Calculated properties

Task: estimate the B3LYP-D4/C-PCM result for the second transition state in the aqueous cleavage of the In-O bond of In(OH)2(H2O)-OZn(OH)(H2O)2 (a cluster model of an oxide of In, Ga, Zn or Sn, such as IGZO or ITO) by HF (3 further explicit waters, etchant at 1 mol/L, a path on which the metal first binds the new group; at this point: 2 H transfers).
Answer: In-O distance (bond to the leaving group) 2.320 Å and magnitude of the imaginary frequency 948 cm-1

Task: estimate the ωB97X-D3(BJ) result for gaseous In(OEt) (name: ethoxoindium).
Answer: In-O distance 2.018 Å

Q: What does B3LYP-D4/C-PCM give for TS2 for cleavage of the In–O bond of the In₂O₃ model cluster In(OH)F(H₂O)-OIn(OH)₂(H₂O) by HCl in water (3 further explicit waters, etchant at 1 mol/L, its parts already together, a path on which the metal first binds the new group; at this point: In-O breaks)?
A: The In-O distance (bond to the leaving group) is 2.972 Å and the magnitude of the imaginary frequency is 96 cm-1.

Q: What does B3LYP-D4/C-PCM give for the In₂O₃ cluster model In(OH)₂(H₂O)-OIn(OH)₂(H₂O) in the intermediate state of its In–O bond-breaking reaction with NH₃ in water (3 further explicit waters, etchant at 1 mol/L, a path on which the metal first binds the new group; at this point: with the bond whole and a new group other than water on the metal)?
A: The In-O distance (bond to the leaving group) is 2.190 Å, the In-N distance (new bond) is 2.283 Å and the angle between the new bond and the bond to the leaving group is 88 degrees.